Calculated properties

When the reaction [C6H5N]H* + SiH2(NEt2)2 → [C6H5N]SiH2(NEt2)* + HNEt2 (SiH2(NEt2)2 = bis(diethylamino)silane) at a full inhibitor layer of aniline (bound by aniline → C6H6N* + ½ H2; 2.7 per nm²) on bare W(110) surface (1.48 nm² slab cell, gas phase at 10 Pa) is calculated with transition-state theory on r2SCAN+rVV10 (remark: not checked against measurements; an unconfirmed saddle; with estimated vibrations), the log10 of the prefactor of the reaction from the adsorbed state in s⁻¹ (250 °C) is 12.2 and the log10 of the rate constant of the reaction from the adsorbed state in s⁻¹ (250 °C) is -2.5.

We ran transition-state theory on r2SCAN+rVV10 on the reaction O-H* + HfCl4 → O-HfCl3* + HCl at a full inhibitor layer of CF3C2H4SH (bound by CF3C2H4SH + OH* → C3H4SF3* + H2O; 3.3 per nm²) on a-HfO2 slab with 6.7 surface OH per nm² (1.19 nm² slab cell, gas phase at 10 Pa) (remark: not checked against measurements; an unconfirmed saddle; one patch of a glass that a learned potential made; with estimated vibrations) and found that its log10 of the prefactor of the reaction from the adsorbed state in s⁻¹ (250 °C) is 13.1, its log10 of the rate constant of the reaction from the adsorbed state in s⁻¹ (250 °C) is 8.0, its log10 of the reverse rate constant in s⁻¹ (250 °C) is 10.3 and its log10 of the reaction probability per collision (250 °C) is 0.0.

We ran transition-state theory on r2SCAN+rVV10 on the reaction CoCp(CO)2 → Co(CO)2* + C5H5* (CoCp(CO)2 = dicarbonyl(cyclopentadienyl)cobalt) at a full inhibitor layer of butanethiol (bound by BuSH → C4H9S* + ½ H2; 6.1 per nm²) on bare Cu(111) (1.48 nm² cell, gas at 10 Pa) (remark: not checked against measurements; a structure isn't fully relaxed; from a constrained structure, not a true saddle; the inhibitors move aside, over an unknown barrier; with estimated vibrations) and found that its log10 of the prefactor of the reaction from the adsorbed state in s⁻¹ (250 °C) is 12.6 and its log10 of the rate constant of the reaction from the adsorbed state in s⁻¹ (250 °C) is -46.9.

When the reaction MoO2Cl2 → MoO2Cl* + Cl* at a full inhibitor layer of hexafluoroacetylacetone (enol) (bound by Hhfac → C5HO2F6* + ½ H2; 2.8 per nm²), less one molecule per cell, on clean TiN(100) (1.78 nm² slab cell, gas phase at 10 Pa) is calculated with transition-state theory on r2SCAN+rVV10 (remark: not checked against measurements; its electronic state is in doubt; with estimated vibrations), the log10 of the prefactor of the reaction from the adsorbed state in s⁻¹ (400 °C) is 13.2 and the log10 of the rate constant of the reaction from the adsorbed state in s⁻¹ (400 °C) is 8.1.

When the reaction MoO2Br2 → MoOBr2* + O* on bare cubic TaN(100), distorted (1.54 nm² slab cell, gas phase at 10 Pa) is calculated with transition-state theory on r2SCAN+rVV10 (remark: this method missed its lab check on sticking probabilities; a higher saddle may lie on the way; its electronic state is in doubt; other bonds change too; the ideal slab's distortion is peculiar to this cell; the saddle may be that of another motion; with estimated vibrations), the log10 of the prefactor of the reaction from the adsorbed state in s⁻¹ (250 °C) is 12.8 and the log10 of the rate constant of the reaction from the adsorbed state in s⁻¹ (250 °C) is 1.1.

When the reaction Ru(acac)2(CO)2 → Ru(acac)(CO)2* + acac* (Ru(acac)2(CO)2 = bis(acetylacetonato)dicarbonylruthenium) at a full inhibitor layer of acetic acid (bound by AcOH → C2H3O2* + ½ H2; 7.6 per nm²) on bare Ru(0001) (1.57 nm² cell, gas at 10 Pa) is calculated with transition-state theory on r2SCAN+rVV10 (remark: not checked against measurements; a surface atom is drawn up, over an unknown barrier; from a constrained structure, not a true saddle; with estimated vibrations), the log10 of the prefactor of the reaction from the adsorbed state in s⁻¹ (250 °C) is 11.4 and the log10 of the rate constant of the reaction from the adsorbed state in s⁻¹ (250 °C) is -58.1.

When the reaction O-[C3H9Si]* + Co(iPr-amd)2 → O-Co(iPr-amd)* + [C3H9Si]iPr-amd (Co(iPr-amd)2 = bis(N,N'-diisopropylacetamidinato)cobalt) at a full inhibitor layer of (dimethylamino)trimethylsilane (bound by SiMe3(NMe2) + H* → SiC3H9* + C2H7N; 0.7 per nm²) on methylated amorphous SiO2 (a model of SiOCH), with 2.8 Si-CH3 and 1.4 OH per nm² (1.45 nm² cell, gas at 10 Pa) is calculated with transition-state theory on r2SCAN+rVV10 (remark: not checked against measurements; one patch of a glass that a learned potential made; the slab may have a lower form; with estimated vibrations), the log10 of the prefactor of the reaction from the adsorbed state in s⁻¹ (250 °C) is 11.5 and the log10 of the rate constant of the reaction from the adsorbed state in s⁻¹ (250 °C) is -10.2.

We ran transition-state theory on r2SCAN+rVV10 on the reaction Ru(C5H5)(CO)2* + H2 → RuH(CO)2* + CpH on β-Si3N4(0001) with 6.0 OH and 6.0 NH per nm², carrying the product of O-H* + RuCpEt(CO)2 → O-Ru(C5H5)(CO)2* + C2H6 (1.50 nm² slab cell, gas phase at 10 Pa) (remark: not checked against measurements; a lower path may exist; the slab has a lower form; with estimated vibrations) and found that its log10 of the prefactor of the reaction from the adsorbed state in s⁻¹ (250 °C) is 11.4 and its log10 of the rate constant of the reaction from the adsorbed state in s⁻¹ (250 °C) is -6.0.